Simulation summary

cubic gallium phosphide, substitutional hydrogen on the phosphorus site, charge +2, H relaxed off the site, no free-carrier scattering / r2SCAN + T-matrix and Boltzmann transport (remark: this method missed its lab check on dopants that give free carriers; the defect's scattering is probably a little low; rough, as it's largely extrapolated to long waves; rough, as an atom is too loosely held to be harmonic) / phonon thermal conductivity at room temperature and a defect density of 1 × 10²¹ cm⁻³: 8.47 W m-1 K-1